Q: What does r²SCAN give for O7P2Ta (P2_1, #4)?
A: The computed E_gap is 0.6 eV.

Q: What does r²SCAN give for As12PrRu4 (Im-3, #204)?
A: The mean atoms-in-molecules (AIM) basin volume for Pr is 20.0 Å^3, the mean atoms-in-molecules (AIM) basin volume for Ru is 16.5 Å^3 and the mean atoms-in-molecules (AIM) basin volume for As is 18.8 Å^3.

Task: estimate the r²SCAN result for N4Sc4Ti (I4/m, #87) (remark: metallic, and in good metals electrons carry most of the heat).
Answer: Wiedemann–Franz estimate of κe at T = 300 K 24 W m-1 K-1, K/μ 1.43, longitudinal wave velocity 8.97 km s⁻¹, transverse acoustic velocity 5.39 km s⁻¹, Debye sound velocity vD 5.97 km s⁻¹, ΘD 769 K and minimal lattice thermal conductivity (k_min) 2.1 W m-1 K-1

Task: estimate the r2SCAN+rVV10 result for RuW2Te4 (P1).
Answer: mean atoms-in-molecules (AIM) basin volume for Ru 16.0 Å^3, mean atoms-in-molecules (AIM) basin volume for W 15.5 Å^3 and mean atoms-in-molecules (AIM) basin volume for Te 32.5 Å^3

Q: What does r²SCAN give for CuTi4N2S (P-6m2)?
A: The CIELAB lightness is 78, the CIELAB a* is -1, the b* coordinate in CIELAB colour space is 2 and the CIE 1976 a,b chroma is 2.

Task: estimate the HSE06 result for (NH4)2Fe(C2O4)Cl3·2H2O (P2_1/m, #11).
Answer: highest Fe on-site moment magnitude within atom-centered spheres 4.04 μ_B and highest Cl on-site moment magnitude within atom-centered spheres 0.11 μ_B

Q: What does r2SCAN+rVV10 give for Cl4Fr2I2Pd (I4/mmm, #139)?
A: The chlorine electric field gradient (Vzz) is 19.9 ×10²¹ V/m², the quadrupole asymmetry parameter for chlorine is 0.06, the magnitude of the Cl quadrupole coupling constant is 39.2 MHz and the highest Cl NQR frequency is 19.6 MHz.

Q: What does r²SCAN give for La2Ni3Al5 (Cmc21)?
A: The formation energy is -0.5 eV/atom.

Task: estimate the r²SCAN result for B10IrLa2 (Pbam, #55).
Answer: formation energy -0.7 eV/atom

Q: What does r²SCAN give for CaCu2Ga (R-3m, #166)?
A: The wavelength at the reflectance minimum is 480 nm and the reflectivity at the dip is 43 %.

Task: estimate the r2SCAN+rVV10 result for CoISe (Pmmn, #59).
Answer: cobalt electric field gradient (Vzz) -2.05 ×10²¹ V/m², quadrupole asymmetry parameter for cobalt 0.21, magnitude of the Co quadrupole coupling constant 20.8 MHz, highest Co NQR frequency 4.43 MHz, selenium electric field gradient (Vzz) 6.89 ×10²¹ V/m² and quadrupole asymmetry parameter for selenium 0.98

Task: estimate the r²SCAN result for AlAu4Ga3La2 (P-4m2, #115).
Answer: Im ε_inter at ħω = 0.5 eV 68, Im ε_inter at ħω = 0.75 eV 33, Im ε_inter at ħω = 1 eV 27, Im ε_inter at ħω = 1.25 eV 22, Im ε_inter at ħω = 1.5 eV 17 and Im ε_inter at ħω = 2 eV 17

Task: estimate the r2SCAN+U+rVV10 result for CrVO2Br2 (Pmm2).
Answer: chromium electric field gradient (Vzz) -4.37 ×10²¹ V/m², quadrupole asymmetry parameter for chromium 0.12, magnitude of the Cr quadrupole coupling constant 15.8 MHz, highest Cr NQR frequency 7.94 MHz, vanadium electric field gradient (Vzz) -6.03 ×10²¹ V/m² and quadrupole asymmetry parameter for vanadium 0.53

Task: estimate the r²SCAN result for Hf2NiPdCu2Al2 (P-4m2).
Answer: Im ε_inter at ħω = 0.5 eV 14, Im ε_inter at ħω = 0.75 eV 33, Im ε_inter at ħω = 1 eV 39, Im ε_inter at ħω = 1.25 eV 31, Im ε_inter at ħω = 1.5 eV 24 and Im ε_inter at ħω = 2 eV 13

Task: estimate the r²SCAN result for Bi2Ca2O5 (P-1, #2).
Answer: C11 107 GPa, C12 24.7 GPa, C13 28.5 GPa, C22 69.4 GPa, C23 35.9 GPa and C33 99.6 GPa

Task: estimate the r²SCAN result for osarsite (AsOsS).
Answer: effective electron mass at 4° to the a direction 0.82 mₑ, electron effective mass along the b axis 1.7 mₑ and electron effective mass at 4° from the normal to the ab plane 2.3 mₑ